At the r2SCAN+rVV10 level, Sc<sub>2</sub>SbS [R-3m] shows a net magnetization of 0.00 μB per atom. At the r2SCAN meta-GGA level, the (301) Al<sub>4</sub>Fe<sub>5</sub> surface [I4/mmm] shows a specific surface energy of 1.70 J m⁻². At the r2SCAN meta-GGA level, Ba<sub>2</sub>Te<sub>3</sub> [P-1] shows a net magnetization of 0.00 μB per atom. At the r2SCAN meta-GGA level, PdCd<sub>6</sub>O<sub>8</sub> [Fm-3m] shows an E<sub>form</sub> of -1.13 eV atom⁻¹. At the HSE06 hybrid DFT level, MgCdTe2 [P-4m2] (temperature: 300) shows a largest principal value of the lattice thermal conductivity tensor at 300 K (HSE06, phonon BTE) of 6.69 W/mK, a mean phonon thermal conductivity κ<sub>ph</sub> at 300 K for isotopically pure material (Boltzmann transport, HSE06) of 6.53 W/mK, a four-phonon scattering fraction for heat-carrying phonons at 300 K (BTE, HSE06) of 20.2 %, a phonon MFP at 50% of cumulative κ<sub>L</sub> at 300 K from the HSE06 Boltzmann transport equation of 112.5 nm, a lattice thermal conductivity along the a axis at 300 K from the Boltzmann transport equation with HSE06 of 6.69 W/mK and a b-axis lattice thermal conductivity at 300 K (HSE06, phonon BTE) of 6.69 W/mK. According to r2SCAN+U, SrCuAsO<sub>4</sub>F [P2<sub>1</sub>2<sub>1</sub>2<sub>1</sub>] has an elastic shear modulus of 29 GPa and a modulus of elasticity in tension of 76 GPa. According to r2SCAN+rVV10, In<sub>3</sub>HgAu<sub>4</sub> [Pmm2] has a V/N of 20.6 Å3/atom. At the the bands' velocities (r2SCAN, with PBEsol's spin-orbit correction) level, Bi<sub>2</sub>ZnZr<sub>6</sub> [P-62m] shows an ω<sub>p</sub> (r2SCAN + SOC correction, if any) of 2.55 eV.